Compound	Space group	Functional	Result
Ba5Sb2P	Pnma	r2SCAN+rVV10	average Bader volume of Ba 32.7 Å3; average Bader volume of Sb 56.0 Å3; average Bader volume of P 42.7 Å3
MgCuAs2	Fmmm	DFT-r2SCAN	average Bader volume of Mg 6.3 Å3; average Bader volume of Cu 13.5 Å3; average Bader volume of As 26.2 Å3
C14H17N5OS2Zn	P-1	r2SCAN+rVV10	average Bader volume of Zn 10.7 Å3; average Bader volume of C 9.2 Å3; average Bader volume of O 14.0 Å3; average Bader volume of N 15.4 Å3; average Bader volume of H 6.5 Å3; average Bader volume of S 32.5 Å3
Ba₂Cu₂S₅Zr	#12	DFT-r2SCAN	average Bader volume of Ba 25.4 Å3; average Bader volume of Cu 13.0 Å3; average Bader volume of Zr 12.9 Å3; average Bader volume of S 26.7 Å3
AuHRb₂	#63	r2SCAN+rVV10	average Bader volume of Rb 31.7 Å3; average Bader volume of Au 38.5 Å3; average Bader volume of H 25.2 Å3
Heusler AlCo₂Hf	-	DFT-r2SCAN	average Bader volume of Co 17.0 Å3; average Bader volume of Hf 12.7 Å3; average Bader volume of Al 8.1 Å3
NiYZn₄	#187	DFT-r2SCAN	average Bader volume of Y 16.0 Å3; average Bader volume of Ni 15.5 Å3; average Bader volume of Zn 15.8 Å3
In6IBr5	C2/m	r2SCAN+rVV10	average Bader volume of In 29.7 Å3; average Bader volume of I 47.1 Å3; average Bader volume of Br 36.3 Å3
C₈H₇CoN₃O₂S₂	#2	r2SCAN+rVV10	average Bader volume of Co 9.8 Å3; average Bader volume of C 10.2 Å3; average Bader volume of O 12.5 Å3; average Bader volume of N 15.4 Å3; average Bader volume of H 6.1 Å3; average Bader volume of S 27.8 Å3
Al₃InLa	#74	DFT-r2SCAN	average Bader volume of La 23.7 Å3; average Bader volume of In 27.5 Å3; average Bader volume of Al 20.0 Å3
CsF₆Nb	#148	DFT-r2SCAN	average Bader volume of Cs 35.6 Å3; average Bader volume of Nb 8.5 Å3; average Bader volume of F 16.8 Å3
ScTi2B6	P6/mmm	DFT-r2SCAN	average Bader volume of Sc 8.6 Å3; average Bader volume of Ti 8.7 Å3; average Bader volume of B 9.1 Å3
FeSb	#51	r2SCAN+rVV10	average Bader volume of Fe 12.4 Å3; average Bader volume of Sb 26.9 Å3
Ba₂HN	#166	DFT-r2SCAN	average Bader volume of Ba 29.0 Å3; average Bader volume of N 20.6 Å3; average Bader volume of H 17.4 Å3
ScY₂	#12	DFT-r2SCAN	average Bader volume of Y 29.9 Å3; average Bader volume of Sc 27.9 Å3
Ca₃GdO₁₂Ti₄	#6	r2SCAN+U	average Bader volume of Ca 11.3 Å3; average Bader volume of Gd 13.9 Å3; average Bader volume of Ti 6.9 Å3; average Bader volume of O 12.6 Å3
BHfRu₃	#221	DFT-r2SCAN	average Bader volume of Hf 12.7 Å3; average Bader volume of Ru 16.5 Å3; average Bader volume of B 6.3 Å3
NiPt₆Ru	#12	DFT-r2SCAN	average Bader volume of Ni 10.1 Å3; average Bader volume of Ru 13.1 Å3; average Bader volume of Pt 15.7 Å3
ScAlGe2	I4/mmm	DFT-r2SCAN	average Bader volume of Sc 11.3 Å3; average Bader volume of Al 11.7 Å3; average Bader volume of Ge 23.9 Å3
Ca₄CuPd	#15	DFT-r2SCAN	average Bader volume of Ca 19.7 Å3; average Bader volume of Pd 42.9 Å3; average Bader volume of Cu 53.0 Å3
Ag₂BaBi₂	#11	r2SCAN+rVV10	average Bader volume of Ba 29.0 Å3; average Bader volume of Ag 23.8 Å3; average Bader volume of Bi 33.5 Å3
FeGe₃V₁₂	#47	DFT-r2SCAN	average Bader volume of V 11.6 Å3; average Bader volume of Fe 16.0 Å3; average Bader volume of Ge 18.1 Å3
I₄NaNp	#12	r2SCAN+rVV10	average Bader volume of Na 10.0 Å3; average Bader volume of Np 23.4 Å3; average Bader volume of I 52.4 Å3
Co₆Ga₂Hf₃	#229	DFT-r2SCAN	average Bader volume of Hf 15.9 Å3; average Bader volume of Co 12.8 Å3; average Bader volume of Ga 14.9 Å3
C4H5AgN4O3	P21	r2SCAN+rVV10	average Bader volume of Ag 21.0 Å3; average Bader volume of C 8.3 Å3; average Bader volume of O 15.0 Å3; average Bader volume of N 11.7 Å3; average Bader volume of H 4.4 Å3
F₃H₈MnN₂O₄S	#14	r2SCAN+U+rVV10	average Bader volume of N 15.9 Å3; average Bader volume of H 2.6 Å3; average Bader volume of Mn 7.6 Å3; average Bader volume of S 3.5 Å3; average Bader volume of O 16.4 Å3; average Bader volume of F 15.4 Å3
In₂OSr₆	#225	DFT-r2SCAN	average Bader volume of Sr 24.2 Å3; average Bader volume of In 65.5 Å3; average Bader volume of O 16.8 Å3
Ni₁₄PdPt	#38	DFT-r2SCAN	average Bader volume of Ni 10.8 Å3; average Bader volume of Pd 13.9 Å3; average Bader volume of Pt 16.0 Å3
Bi₂O₅Ru	#14	DFT-r2SCAN	average Bader volume of Bi 19.8 Å3; average Bader volume of Ru 11.1 Å3; average Bader volume of O 13.5 Å3
Au₅Ca₂Ga₃	#115	DFT-r2SCAN	average Bader volume of Ca 14.3 Å3; average Bader volume of Au 24.4 Å3; average Bader volume of Ga 18.1 Å3
Au₃La₂	#166	DFT-r2SCAN	average Bader volume of La 23.3 Å3; average Bader volume of Au 29.1 Å3
CaGaSr	#62	DFT-r2SCAN	average Bader volume of Sr 24.6 Å3; average Bader volume of Ca 18.2 Å3; average Bader volume of Ga 56.6 Å3